* TiSiC2 in P63mc, on the lattice of HfSiC2: DFT-PBE calculated smallest direct gap 1.110 eV
* SnFeCu2S4 in Fmm2, #42, +1% uniaxial deformation along [100]: DFT-PBEsol longest distance from Fe to its first shell of neighbours 2.248 Å, mean transverse strain -0.338 %
* CoCuGa3 in P3m1: DFT (r2SCAN) density of states within about 0.2 eV of the Fermi level 0.273 states/eV per atom
* O3-CoNaO2, P = 15 GPa: revPBE volume 9.1 Å³ per atom